Within LAK on r²SCAN geometries, an O atom (bonded to 3 In and 1 Zn at 2.09 to 2.39 Å) in amorphous In-Ga-Zn oxide (In:Ga:Zn = 3:2:1) (defect-free, quenched sample 6) (remark: such values missed their lab check; a learned potential made the glass; the sign means little, as η is near 1) is found to have a C_Q (e²qQ/h) of ¹⁷O of -2.24 MHz.
Within LAK on r²SCAN geometries, an O atom (bonded to 1 In and 3 Ga; 3.99 Å from the defect) at an O vacancy (charge +2; the missing O was bonded to 2 In and 2 Ga; nearest metals Ga at 2.2 Å, In at 2.4 Å, In at 2.5 Å, Ga at 3.0 Å and Ga at 3.3 Å) in In-Ga-Zn oxide (amorphous, 2:3:1 metal atomic ratio) (remark: such values missed their lab check; a learned potential made the glass) is found to have a C_Q (e²qQ/h) of ¹⁷O of 2.82 MHz.
Within LAK on r²SCAN geometries, an O atom (bonded to 4 In; 2.73 Å from the defect) at an O vacancy with one H 2.5 Å away (charge -1; as H on metal; the missing O was bonded to 3 In; the metals nearest to the vacant site are In at 1.7 Å, In at 2.0 Å, In at 2.5 Å, In at 3.3 Å and In at 4.0 Å) in amorphous In2O3 (remark: such values missed their lab check; a learned potential made the glass; it may ionize in a larger cell; metals trap two of the electrons, and in HSE06 such forms are almost never as stable as charge +1) is found to have a C_Q (e²qQ/h) of ¹⁷O of -2.08 MHz.
Within DFT-r2SCAN, an O atom (bonded to 5 Zn; to 4 Zn without the defect; 3.20 Å from the defect) at interstitial H (charge +1; as a hydroxyl; nearest metals Zn at 2.4 Å, Zn at 2.5 Å, Ga at 2.6 Å, Zn at 2.7 Å and Ga at 3.4 Å) in a-Ga-Zn-O (cation ratio Ga:Zn = 1:2) (remark: such values missed their lab check; a learned potential made the glass; includes a lasting rearrangement of the glass) is found to have a C_Q (e²qQ/h) of ¹⁷O of 1.72 MHz and a quadrupole asymmetry parameter η of 0.06.
Within LAK on r²SCAN geometries, an O atom (bonded to 2 In and 1 Ga; 3.32 Å from the defect) at an O vacancy (charge 0; the missing O was bonded to 4 In; nearest metals In at 1.6 Å, In at 1.9 Å, In at 2.0 Å, In at 2.7 Å and In at 3.6 Å) in In-Ga-Zn oxide (amorphous, 4:1:1 metal atomic ratio) (remark: such values missed their lab check; a learned potential made the glass) is found to have a C_Q (e²qQ/h) of ¹⁷O of 4.75 MHz.
An O atom (bonded to 1 In and 2 Ga at 1.85 to 2.10 Å) (the lower in coupling of 2 such) in a-In-Ga-O (cation ratio In:Ga = 1:2) (defect-free, melt-quenched sample 8) was studied in LAK on r²SCAN geometries (remark: such values missed their lab check; a learned potential made the glass), where its C_Q (e²qQ/h) of ¹⁷O equals 4.18 MHz.
An O atom (bonded to 3 Ga; 3.81 Å from the defect) at an O vacancy (charge +2; the missing O was bonded to 3 Ga; nearest metals Ga at 1.9 Å, Ga at 2.8 Å, Ga at 2.9 Å, Ga at 3.1 Å and Ga at 3.6 Å) in a-Ga-Zn-O (cation ratio Ga:Zn = 5:1) was studied in LAK on r²SCAN geometries (remark: such values missed their lab check; a learned potential made the glass; includes a lasting rearrangement of the glass), where its C_Q (e²qQ/h) of ¹⁷O equals 4.98 MHz.
Within LAK on r²SCAN geometries, an O atom (bonded to 3 In and 1 Zn at 1.93 to 2.29 Å) in amorphous In-Zn oxide (In:Zn = 1:1) (defect-free, quenched sample 7) (remark: such values missed their lab check; a learned potential made the glass) is found to have a C_Q (e²qQ/h) of ¹⁷O of 2.01 MHz.
An O atom (bonded to 2 In and 1 Ga at 1.87 to 2.23 Å) in a-In-Ga-O (cation ratio In:Ga = 2:1) (defect-free, melt-quenched sample 7) was studied in LAK on r²SCAN geometries (remark: such values missed their lab check; a learned potential made the glass), where its C_Q (e²qQ/h) of ¹⁷O equals 4.48 MHz.
An O atom (bonded to 1 In, 2 Ga and 1 Zn at 1.84 to 2.34 Å) in In-Ga-Zn oxide (amorphous, 1:4:1 metal atomic ratio) (defect-free, melt-quenched sample 5) was studied in LAK on r²SCAN geometries (remark: such values missed their lab check; a learned potential made the glass), where its C_Q (e²qQ/h) of ¹⁷O equals -2.40 MHz.
Within DFT-r2SCAN, an O atom (bonded to 1 Ga and 3 Zn; to 3 Zn without the defect; 2.62 Å from the defect) at interstitial H (charge -1; as a hydroxyl; nearest metals Zn at 2.5 Å, Ga at 2.5 Å, Zn at 2.5 Å, Ga at 2.7 Å and Zn at 3.0 Å) in amorphous In-Ga-Zn oxide (In:Ga:Zn = 1:3:6) (remark: such values missed their lab check; a learned potential made the glass; metals trap two of the electrons, and in HSE06 such forms are almost never as stable as charge +1; includes a lasting rearrangement of the glass; the sign means little, as η is near 1) is found to have a C_Q (e²qQ/h) of ¹⁷O of -2.67 MHz and a quadrupole asymmetry parameter η of 0.99.
An O atom (bonded to 1 In and 3 Zn; 3.37 Å from the defect) at an O vacancy (charge +2; the missing O was bonded to 1 In, 1 Ga and 2 Zn; nearest metals Zn at 2.1 Å, Zn at 2.3 Å, In at 2.4 Å, Ga at 2.4 Å and Zn at 3.3 Å) in In-Ga-Zn oxide (amorphous, 2:1:3 metal atomic ratio) was studied in HSE06 on r²SCAN geometries (remark: such values missed their lab check; a learned potential made the glass), where its C_Q (e²qQ/h) of ¹⁷O equals 2.65 MHz.
Within HSE06 on r²SCAN geometries, an O atom (bonded to 3 Ga; 3.37 Å from the defect) at an O vacancy (charge 0; the missing O was bonded to 3 Ga; nearest metals Ga at 1.4 Å, Ga at 1.7 Å, Ga at 2.3 Å, Ga at 3.3 Å and Ga at 3.4 Å) in amorphous Ga₂O₃ (a-Ga₂O₃) (remark: such values missed their lab check; a learned potential made the glass; includes a lasting rearrangement of the glass) is found to have a C_Q (e²qQ/h) of ¹⁷O of 5.81 MHz.
An O atom (bonded to 2 In and 1 Zn; to 2 In and 2 Zn without the defect; 1.55 Å from the defect) at an O vacancy holding two H (charge +2; as one H on metal and a hydroxyl; the missing O was bonded to 2 In and 1 Zn; nearest metals Zn at 1.9 Å, In at 2.3 Å, In at 2.5 Å, Zn at 2.7 Å and In at 3.4 Å) in amorphous In-Zn oxide (In:Zn = 5:1) was studied in LAK on r²SCAN geometries (remark: such values missed their lab check; a learned potential made the glass), where its C_Q (e²qQ/h) of ¹⁷O equals -3.59 MHz.
Within HSE06 on r²SCAN geometries, an O atom (bonded to 3 In; 2.70 Å from the defect) at interstitial H (charge -1; as a hydroxyl; nearest metals Ga at 2.6 Å, In at 2.7 Å, In at 2.9 Å, In at 2.9 Å and Ga at 2.9 Å) in amorphous In-Ga oxide (In:Ga = 1:1) (remark: such values missed their lab check; a learned potential made the glass; metals trap two of the electrons, and in HSE06 such forms are almost never as stable as charge +1) is found to have a C_Q (e²qQ/h) of ¹⁷O of -4.18 MHz.
Within HSE06 on r²SCAN geometries, an O atom (bonded to 3 In; 2.91 Å from the defect) at an O vacancy with one H 3.1 Å away (charge -1; as H on metal; the missing O was bonded to 3 In; the metals nearest to the vacant site are In at 1.5 Å, In at 2.1 Å, In at 2.4 Å, Zn at 2.4 Å and In at 3.6 Å) in a-In-Zn-O (cation ratio In:Zn = 2:1) (remark: such values missed their lab check; a learned potential made the glass; it may ionize in a larger cell; metals trap two of the electrons, and in HSE06 such forms are almost never as stable as charge +1; includes a lasting rearrangement of the glass) is found to have a C_Q (e²qQ/h) of ¹⁷O of 5.70 MHz.
Within HSE06 on r²SCAN geometries, an O atom (bonded to 1 In and 3 Zn; 3.37 Å from the defect) at an O vacancy (charge +2; the missing O was bonded to 4 Zn; nearest metals Zn at 2.2 Å, Zn at 2.4 Å, Zn at 2.5 Å, Zn at 2.8 Å and Zn at 3.5 Å) in amorphous In-Zn oxide (In:Zn = 1:3) (remark: such values missed their lab check; a learned potential made the glass) is found to have a C_Q (e²qQ/h) of ¹⁷O of 3.32 MHz.
Within DFT-r2SCAN, an O atom (bonded to 1 In, 1 Ga and 1 Zn; to 2 In, 1 Ga and 1 Zn without the defect; 3.19 Å from the defect) at an O vacancy (charge +2; the missing O was bonded to 2 In and 1 Zn; nearest metals In at 2.2 Å, In at 2.3 Å, Zn at 2.5 Å, Zn at 2.9 Å and Ga at 3.5 Å) in In-Ga-Zn oxide (amorphous, 2:1:2 metal atomic ratio) (remark: such values missed their lab check; a learned potential made the glass) is found to have a C_Q (e²qQ/h) of ¹⁷O of 4.41 MHz and a quadrupole asymmetry parameter η of 0.74.
Within HSE06 on r²SCAN geometries, an O atom (bonded to 1 In, 2 Ga and 1 Zn; to 1 In, 1 Ga and 1 Zn without the defect; 3.15 Å from the defect) at interstitial H (charge -1; as H on metal; nearest metals Zn at 1.6 Å, Ga at 1.8 Å, In at 3.1 Å, In at 3.3 Å and In at 3.3 Å) in amorphous In-Ga-Zn oxide (In:Ga:Zn = 3:1:1) (remark: such values missed their lab check; a learned potential made the glass; usually not the lowest form at this charge) is found to have a C_Q (e²qQ/h) of ¹⁷O of -1.56 MHz.
Within HSE06 on r²SCAN geometries, an O atom (bonded to 3 In and 1 Zn; 3.20 Å from the defect) at an O vacancy with one H 2.5 Å away (charge -1; as H on metal; the missing O was bonded to 1 In and 3 Zn; the metals nearest to the vacant site are In at 1.6 Å, Zn at 1.8 Å, Zn at 1.8 Å, Zn at 2.1 Å and In at 3.4 Å) in amorphous In-Zn oxide (In:Zn = 1:2) (remark: such values missed their lab check; a learned potential made the glass; it may ionize in a larger cell; metals trap two of the electrons, and in HSE06 such forms are almost never as stable as charge +1) is found to have a C_Q (e²qQ/h) of ¹⁷O of 3.04 MHz.
Within HSE06 on r²SCAN geometries, an O atom (bonded to 3 Ga; 2.74 Å from the defect) at interstitial H (charge -1; as a hydroxyl; nearest metals Ga at 2.4 Å, Ga at 2.7 Å, Ga at 2.7 Å, Zn at 2.7 Å and Zn at 2.7 Å) in amorphous In-Ga-Zn oxide (In:Ga:Zn = 1:3:2) (remark: such values missed their lab check; a learned potential made the glass; metals trap two of the electrons, and in HSE06 such forms are almost never as stable as charge +1; includes a lasting rearrangement of the glass) is found to have a C_Q (e²qQ/h) of ¹⁷O of 6.53 MHz.
Within HSE06 on r²SCAN geometries, an O atom (bonded to 2 In and 1 Ga; 2.63 Å from the defect) at interstitial H (charge -1; as H on metal; nearest metals Ga at 1.7 Å, In at 1.8 Å, Ga at 2.3 Å, In at 2.8 Å and Ga at 3.6 Å) in amorphous In-Ga oxide (In:Ga = 1:5) (remark: such values missed their lab check; a learned potential made the glass; usually not the lowest form at this charge) is found to have a C_Q (e²qQ/h) of ¹⁷O of 4.48 MHz.
Within LAK on r²SCAN geometries, an O atom (bonded to 2 In and 2 Zn; 3.32 Å from the defect) at an O vacancy (charge 0; the missing O was bonded to 3 In; nearest metals In at 1.9 Å, In at 1.9 Å, In at 2.3 Å, Zn at 3.5 Å and Zn at 3.5 Å) in In-Ga-Zn oxide (amorphous, 3:1:2 metal atomic ratio) (remark: such values missed their lab check; a learned potential made the glass) is found to have a C_Q (e²qQ/h) of ¹⁷O of 2.67 MHz.
Within HSE06 on r²SCAN geometries, an O atom (bonded to 2 In and 1 Ga; 4.00 Å from the defect) at interstitial H (charge +1; as a hydroxyl; nearest metals Ga at 2.2 Å, In at 2.6 Å, In at 2.6 Å, In at 2.7 Å and In at 2.7 Å) in amorphous In-Ga oxide (In:Ga = 3:1) (remark: such values missed their lab check; a learned potential made the glass) is found to have a C_Q (e²qQ/h) of ¹⁷O of 5.11 MHz.
Within HSE06 on r²SCAN geometries, an O atom (bonded to 1 Ga and 2 Zn; 3.37 Å from the defect) at interstitial H (charge +1; as a hydroxyl; nearest metals Ga at 2.3 Å, Ga at 2.4 Å, Ga at 2.6 Å, Zn at 2.6 Å and Zn at 3.0 Å) in amorphous Ga-Zn oxide (Ga:Zn = 2:1) (remark: such values missed their lab check; a learned potential made the glass) is found to have a C_Q (e²qQ/h) of ¹⁷O of 4.56 MHz.
An O atom (bonded to 1 In and 2 Ga; 2.63 Å from the defect) at an O vacancy (charge 0; the missing O was bonded to 1 In and 3 Ga; nearest metals Ga at 1.4 Å, In at 2.0 Å, Ga at 2.3 Å, Ga at 2.6 Å and Ga at 3.5 Å) in In-Ga-Zn oxide (amorphous, 1:2:1 metal atomic ratio) was studied in HSE06 on r²SCAN geometries (remark: such values missed their lab check; a learned potential made the glass), where its C_Q (e²qQ/h) of ¹⁷O equals -4.65 MHz.
Within HSE06 on r²SCAN geometries, an O atom (bonded to 2 Ga and 2 Zn; 2.77 Å from the defect) at an O vacancy holding one H (charge +1; as H on metal; the missing O was bonded to 1 Ga and 3 Zn; nearest metals Zn at 2.0 Å, Zn at 2.0 Å, Ga at 2.1 Å, Zn at 2.1 Å and Ga at 3.2 Å) in a-Ga-Zn-O (cation ratio Ga:Zn = 1:1) (remark: such values missed their lab check; a learned potential made the glass) is found to have a C_Q (e²qQ/h) of ¹⁷O of 2.10 MHz.